## CoCp2 adsorbed on bare α-quartz SiO2(0001), closed by siloxane bridges, coverage 0.70 per nm², intact
r²SCAN+rVV10 results
Bader net charge on the adsorbed molecule or its fragments: 0.01 e
vacuum energy level shift on adsorption: -0.02 eV
magnitude of the net Hirshfeld spin moment on the adsorbate: 0.98 μ_B

## SiH3SiH2 on acac-precovered Rh(111) (1.9 acac/nm²), 1.57 nm² cell, acac: acetylacetonate
rev-vdW-DF2 results
remark: a bond is so stretched that an adsorbate may be little more than its pieces; an adsorbed state may be short-lived
net adsorbate charge (Bader partitioning of the electron density): 1.56 e
change in surface work function after adsorption: -0.22 eV
largest harmonic frequency of the adsorbed species: 2121 cm-1